Calculations on the CuNi$_2$W (110) surface [No. 123] (7.5 Å film) with LDA yield a surface energy of 3.25 J m⁻².
Calculations on a neutral vacant Ga site ($\mathrm{Va_{Ga}}$) (site 3 of 4) in As$_5$Ga$_6$P [No. 146] (24-atom cell, from the pure elements) with GGA-PBEsol (remark: doubtful) yield a formation enthalpy of 3.28 eV.
Calculations on a neutral vacant Sc site ($\mathrm{Va_{Sc}}$) (site 2 of 3) in BiSb$_4$Sc$_5$ [No. 71] (30-atom cell, from the pure elements) with rMS-RPBEl (remark: doubtful: it includes the strain energy of another functional's geometry) yield a formation enthalpy of 3.71 eV.
Calculations on BFKO$_4$P [No. 9] with DD-RSH-CAM yield a calculated maximum bandgap in the neighbourhood of the Fermi energy of 11.51 eV and a calculated energy of the lowest unoccupied state relative to the highest occupied state of 11.51 eV.